First-principles data

PBEsol predicts that TaTiNbAu (P4mm) has a bulk modulus of 177 GPa.
HISS predicts that AgZn5 (P-62m) has a bulk modulus of 90 GPa.
PET-OMat-S (machine-learned potential) predicts that TiPd5P (P4/mmm) has a bulk modulus of 165 GPa.
r2SCAN gives Cd2SnSiN4 (I-4) a bulk modulus of 159 GPa.
PET-OMAD-S (machine-learned potential) gives ordered ZrTiAs0.5Sb0.5 (I4mm) a bulk modulus of 120 GPa.
rVV10 gives SiSbSe3 (R-3) a bulk modulus of 30 GPa.
PBEsol gives H4PbNCl3 (R3) a bulk modulus of 28 GPa.
PBEsol predicts that ordered Ga0.25Al0.75N (Pm) has a bulk modulus of 199 GPa.
PBEsol predicts that LiAuP2 (Cm) has a bulk modulus of 36 GPa.
PBEsol gives Ti2MnFeRu4 (I4/mmm) a bulk modulus of 235 GPa.
PBEsol predicts that Zn3TeO2 (Cmc21) has a bulk modulus of 100 GPa.
PBEsol predicts that pyrite-type PtP2 has a bulk modulus of 197 GPa.
EAM (force field) gives Ta5Mo (P4/mmm) a bulk modulus of 200 GPa.
HISS predicts that NaInGa2S4 (I4/m) has a bulk modulus of 34 GPa.
HSE12s predicts that PdAuZn (I4mm) (remark: doubtful: it relaxed to a cell whose proportions differ from the given one's by over 8%) has a bulk modulus of 136 GPa.
MACE-MPA-0 (machine-learned potential) gives ordered HfTiGe0.5Si0.5 (P4mm) a bulk modulus of 150 GPa.
PET-OMat-S (machine-learned potential) gives CoPd5 (P-62m) a bulk modulus of 157 GPa.
HSE06 gives HfV2Al3In (Fmm2) a bulk modulus of 135 GPa.
PBEsol gives MgCdZn2S4 (Amm2) a bulk modulus of 62 GPa.
SevenNet-0 (machine-learned potential) gives TiNbMn4 (F-43m) a bulk modulus of 199 GPa.
PBEsol predicts that GaTaO4 (Cmmm) has a bulk modulus of 206 GPa.
PET-OMAD-S (machine-learned potential) predicts that ordered Ga0.2Al0.8Sb (I-4m2) has a bulk modulus of 47 GPa.
PBEsol predicts that ZnSiPSb (Cc) has a bulk modulus of 72 GPa.
SevenNet-l3i5 (machine-learned potential) predicts that LaYGe2 (Amm2) has a bulk modulus of 67 GPa.
HSE06 predicts that V3P (Pm-3n) has a bulk modulus of 238 GPa.
PBEsol predicts that PtAg (P-6m2) has a bulk modulus of 198 GPa.
r2SCAN gives Co2PdNi2 (C2/m) a bulk modulus of 199 GPa.
PBEsol gives Mo3Nb (Cmcm) a bulk modulus of 257 GPa.
MACE-MPA-0 (machine-learned potential) gives Sc2Hf2O7 (C2/m) (remark: doubtful: the cell is unstable against strain in DFT) a bulk modulus of 125 GPa.
PET-OMat-S (machine-learned potential) predicts that AgHg2Cu3 (P-3m1) has a bulk modulus of 98 GPa.
HSE06 predicts that SrPdH4 (Immm) has a bulk modulus of 37 GPa.
PET-MAD-S 1.6 (machine-learned potential) gives Cs2KAt3 (P-3m1) (remark: doubtful: it relaxed to a cell whose proportions differ from the given one's by over 8%) a bulk modulus of 8 GPa.